amorphous GeO2, reaction Ge-O + HBr → Ge-Br + H-O of one molecule with one Ge-O bond, at one 1.74 Å bond picked as typical, with the attacked Ge bonded to 4 O, and the leaving O to 2 Ge at an angle of 127° to the bond; transition-state theory on r²SCAN+rVV10 (remark: not checked against measurements; a learned potential made the glass; rough, as the saddle's unstable mode wasn't resolved; the attacked bond doesn't fully break; a higher saddle may lie on the way; no tunnelling or back reaction); decadic logarithm of the kinetic prefactor in s⁻¹ with the zero-point vibrational term at 900 °C: 10.2
ZrO2 glass, reaction Zr-O + CH3OH → Zr-OCH3 + H-O of one molecule with one Zr-O bond, at one 2.18 Å Zr–O bond chosen for a low-energy product, with the attacked Zr bonded to 6 O and the leaving O bonded to 4 Zr at 100°, 103° and 106° to the bond; transition-state theory on r²SCAN+rVV10 (remark: not checked against measurements; a learned potential made the glass; other bonds change too; the attacked bond doesn't fully break; no tunnelling or back reaction); decadic logarithm of the kinetic prefactor in s⁻¹ with the zero-point vibrational term at 25 °C: 14.8; decadic logarithm of the kinetic prefactor in s⁻¹ with the zero-point vibrational term at 400 °C: 13.9; decadic logarithm of the kinetic prefactor in s⁻¹ with the zero-point vibrational term at 900 °C: 13.7
phosphosilicate glass with one P to eight Si (modelled as Si32P4O74), reaction P=O + HCl → P(Cl)-OH of one molecule with one P=O bond, at one 1.45 Å bond picked as typical, with the attacked P bonded to O at 1.45, O at 1.57, O at 1.58 and O at 1.58 Å, and the double bond's O to 1 P; transition-state theory on r²SCAN+rVV10 (remark: not checked against measurements; the glass is a bond-switching model; no tunnelling or back reaction); decadic logarithm of the kinetic prefactor in s⁻¹ with the zero-point vibrational term at 25 °C: 10.6; log10 of the rate constant in s⁻¹ from the pre-reaction complex at 400 °C: -1.1; log₁₀ of the pseudo-first-order rate constant per bond in s⁻¹, in equilibrium with gas at 1 bar and 400 °C: -6.8; decadic logarithm of the kinetic prefactor in s⁻¹ with the zero-point vibrational term at 400 °C: 11.2; log10 of the rate constant in s⁻¹ from the pre-reaction complex at 900 °C: 4.3; log₁₀ of the pseudo-first-order rate constant per bond in s⁻¹, in equilibrium with gas at 1 bar and 900 °C: -1.7
Al3O3N glass, reaction Al-O + H2 → Al-H + H-O of one molecule with one Al-O bond, at one 1.78 Å bond picked for a low product, with the attacked Al bonded to 4 O and 1 N, and the leaving O to 3 Al at angles of 131° and 134° to the bond; transition-state theory on r²SCAN+rVV10 (remark: not checked against measurements; a learned potential made the glass; other bonds change too; rough, as the saddle's unstable mode wasn't resolved; the attacked bond doesn't fully break; no tunnelling or back reaction); decadic logarithm of the kinetic prefactor in s⁻¹ with the zero-point vibrational term at 25 °C: 12.2; decadic logarithm of the kinetic prefactor in s⁻¹ with the zero-point vibrational term at 400 °C: 12.4; decadic logarithm of the kinetic prefactor in s⁻¹ with the zero-point vibrational term at 900 °C: 12.4
Zn2SiO4 glass, reaction Zn-O + NH3 → Zn-NH2 + H-O of one molecule with one Zn-O bond, one representative bond of length 1.98 Å between the attacked Zn (bound to 4 O) and the departing O (bound to 1 Si and 2 Zn, at 100° and 121° to the bond); transition-state theory on r²SCAN+rVV10 (remark: not checked against measurements; a learned potential made the glass; other bonds change too; includes the molecule's move from another atom, where it may react more easily; the attacked bond doesn't fully break; no tunnelling or back reaction); decadic logarithm of the kinetic prefactor in s⁻¹ with the zero-point vibrational term at 25 °C: 13.6; decadic logarithm of the kinetic prefactor in s⁻¹ with the zero-point vibrational term at 400 °C: 13.2; decadic logarithm of the kinetic prefactor in s⁻¹ with the zero-point vibrational term at 900 °C: 13.1
Si4O5N2 glass, reaction Si-O + H2 → Si-H + H-O of one molecule with one Si-O bond, single typical site: bond length 1.65 Å, Si under attack with 2 O and 2 N neighbors, departing O with 2 Si neighbors and a bond angle of 139°; transition-state theory on r²SCAN+rVV10 (remark: not checked against measurements; a learned potential made the glass; the highest of 2 saddles; no tunnelling or back reaction); decadic logarithm of the kinetic prefactor in s⁻¹ with the zero-point vibrational term at 900 °C: 11.9
non-crystalline SiOCN with 11 atom % H (represented by Si40O40N18C10H14), reaction Si-O + H2S → Si-SH + H-O of one molecule with one Si-O bond, breaking one 1.63 Å bond, chosen for its low saddle-point energy, between an attacked Si with 4 O ligands and a leaving O linking 2 Si at an angle of 156°; transition-state theory on r²SCAN+rVV10 (remark: not checked against measurements; the glass is a bond-switching model; no tunnelling or back reaction); decadic logarithm of the kinetic prefactor in s⁻¹ with the zero-point vibrational term at 900 °C: 10.2
amorphous Si52N56H16 (a model of Si-rich SiN:H at 13 at.% H concentration), reaction Si-H + HCl → Si-Cl + H2 of one molecule with one Si-H bond, for one reaction site picked to give a low-energy transition state, where H bonded to 1 Si is displaced from Si bonded to 1 H and 3 N, breaking a 1.48 Å bond; transition-state theory on r²SCAN+rVV10 (remark: not checked against measurements; the glass is a bond-switching model; no tunnelling or back reaction); decadic logarithm of the kinetic prefactor in s⁻¹ with the zero-point vibrational term at 900 °C: 12.9
amorphous GeS2, reaction S-S + CH3OH → S-OCH3 + H-S of one molecule with one S-S bond, at one 2.05 Å bond picked as typical, with the attacked S bonded to 1 S and 1 Ge, and the leaving S to 1 S and 1 Ge at an angle of 101° to the bond; transition-state theory on r²SCAN+rVV10 (remark: not checked against measurements; a learned potential made the glass; the highest of 2 saddles; no tunnelling or back reaction); decadic logarithm of the kinetic prefactor in s⁻¹ with the zero-point vibrational term at 25 °C: 15.0; log10 of the rate constant in s⁻¹ from the pre-reaction complex at 400 °C: -6.6; log₁₀ of the pseudo-first-order rate constant per bond in s⁻¹, in equilibrium with gas at 1 bar and 400 °C: -13.4; decadic logarithm of the kinetic prefactor in s⁻¹ with the zero-point vibrational term at 400 °C: 13.7; log10 of the rate constant in s⁻¹ from the pre-reaction complex at 900 °C: 1.6; log₁₀ of the pseudo-first-order rate constant per bond in s⁻¹, in equilibrium with gas at 1 bar and 900 °C: -5.6
amorphous Si44O66 (SiOₓ, x = 1.5), reaction Si-O + HCl → Si-Cl + H-O of one molecule with one Si-O bond, site selected for a low-lying product state, Si–O distance 1.63 Å, first shell of 4 O for the attacked Si and 2 Si for the leaving O, Si–O–Si = 153°; transition-state theory on r²SCAN+rVV10 (remark: not checked against measurements; the glass is a bond-switching model; no tunnelling or back reaction); decadic logarithm of the kinetic prefactor in s⁻¹ with the zero-point vibrational term at 25 °C: 12.1; log10 of the rate constant in s⁻¹ from the pre-reaction complex at 400 °C: 3.2; log₁₀ of the pseudo-first-order rate constant per bond in s⁻¹, in equilibrium with gas at 1 bar and 400 °C: -3.8; decadic logarithm of the kinetic prefactor in s⁻¹ with the zero-point vibrational term at 400 °C: 12.3; log10 of the rate constant in s⁻¹ from the pre-reaction complex at 900 °C: 7.2; log₁₀ of the pseudo-first-order rate constant per bond in s⁻¹, in equilibrium with gas at 1 bar and 900 °C: 0.2
HfSiO4 glass, reaction Hf-O + HBr → Hf-Br + H-O of one molecule with one Hf-O bond, single site chosen for low TS energy, bond length: 1.99 Å, attacked Hf coordination: 5 O, leaving O coordination: 1 Si + 1 Hf, bond angle at that O: 109°; transition-state theory on r²SCAN+rVV10 (remark: not checked against measurements; a learned potential made the glass; the attacked bond doesn't fully break; no tunnelling or back reaction); decadic logarithm of the kinetic prefactor in s⁻¹ with the zero-point vibrational term at 25 °C: 13.3; decadic logarithm of the kinetic prefactor in s⁻¹ with the zero-point vibrational term at 400 °C: 12.8; decadic logarithm of the kinetic prefactor in s⁻¹ with the zero-point vibrational term at 900 °C: 12.6
SrTiO3 glass, reaction Sr-O + H2 → Sr-H + H-O of one molecule with one Sr-O bond, reacting bond 2.47 Å, picked for a low product, attacked Sr CN(O) = 8, leaving O CN = 1 Ti + 2 Sr, angles to the bond 102°/117°; transition-state theory on r²SCAN+rVV10 (remark: not checked against measurements; a learned potential made the glass; other bonds change too; reducing the cations instead may be far more favourable; the attacked bond doesn't fully break; a higher saddle may lie on the way; no tunnelling or back reaction); decadic logarithm of the kinetic prefactor in s⁻¹ with the zero-point vibrational term at 25 °C: 14.0; decadic logarithm of the kinetic prefactor in s⁻¹ with the zero-point vibrational term at 400 °C: 13.2; decadic logarithm of the kinetic prefactor in s⁻¹ with the zero-point vibrational term at 900 °C: 12.9
InGaZnO4 glass, reaction Zn-O + H2 → Zn-H + H-O of one molecule with one Zn-O bond, one representative site: d(Zn–O) = 2.05 Å, attacked Zn neighbors 5 O, leaving O neighbors 2 In + 2 Zn, ∠Zn–O–X = 94°, 101°, 118° from this bond; transition-state theory on r²SCAN+rVV10 (remark: not checked against measurements; a learned potential made the glass; reducing the cations instead may be far more favourable; rough, as the saddle's unstable mode wasn't resolved; no tunnelling or back reaction); decadic logarithm of the kinetic prefactor in s⁻¹ with the zero-point vibrational term at 25 °C: 12.9; decadic logarithm of the kinetic prefactor in s⁻¹ with the zero-point vibrational term at 400 °C: 12.8; decadic logarithm of the kinetic prefactor in s⁻¹ with the zero-point vibrational term at 900 °C: 12.7
La2Si2O7 glass, reaction Si-O + CH3OH → Si-OCH3 + H-O of one molecule with one Si-O bond, a single typical 1.66 Å bond between the attacked Si (bound to 4 O) and the leaving O (bound to 2 Si, bond angle 118°); transition-state theory on r²SCAN+rVV10 (remark: not checked against measurements; a learned potential made the glass; other bonds change too; includes the molecule's move from another atom, where it may react more easily; no tunnelling or back reaction); decadic logarithm of the kinetic prefactor in s⁻¹ with the zero-point vibrational term at 25 °C: 14.5; decadic logarithm of the kinetic prefactor in s⁻¹ with the zero-point vibrational term at 400 °C: 13.6; decadic logarithm of the kinetic prefactor in s⁻¹ with the zero-point vibrational term at 900 °C: 13.4
porous organosilicate glass (SiCOH) with two methyl groups to three Si (modelled as Si27C18O45H54), reaction Si-CH3 + CH3OH → Si-OCH3 + CH4 of one molecule with one Si-CH3 bond, at one 1.83 Å bond picked as typical, with the attacked Si bonded to 3 O and 1 C, and the leaving C to 3 H and 1 Si at angles of 110°, 110° and 112° to the bond; transition-state theory on r²SCAN+rVV10 (remark: not checked against measurements; the glass is a bond-switching model; no tunnelling or back reaction); decadic logarithm of the kinetic prefactor in s⁻¹ with the zero-point vibrational term at 900 °C: 12.0
amorphous As2Se3, reaction As-Se + HF → As-F + H-Se of one molecule with one As-Se bond, at one 2.49 Å bond picked for a low transition state, with the attacked As bonded to 3 Se, and the leaving Se to 2 As at an angle of 90° to the bond; transition-state theory on r²SCAN+rVV10 (remark: not checked against measurements; a learned potential made the glass; no tunnelling or back reaction); decadic logarithm of the kinetic prefactor in s⁻¹ with the zero-point vibrational term at 900 °C: 13.1